Q: What does DFT (r2SCAN) give for Mo substituting for Al at the Σ3 (112)[1-10] symmetric tilt grain boundary in CsCl-type RhAl (substituting on the most compressed Al site, one solute atom per 0.87 nm²) (remark: not checked against measurements)?
A: The solute segregation energy, referenced to a substitutional site in bulk RhAl (negative values favour segregation) is -0.28 eV.